Computed values

## Al₃Ir [#194], Al–vacancy pair on the Ir sublattice
DFT (r2SCAN) results
remark: not checked against measurements; its lowest form is Al vacancy plus 2 × Al on Ir's site; a lower path may exist; may depend on the cell's size; may not be converged with the cell's size; the crystal distorts easily, so it may depend on the cell
migration volume in the basal plane: -5.7 Å^3
magnitude of the imaginary frequency at the saddle point for basal-plane migration: 1.6 THz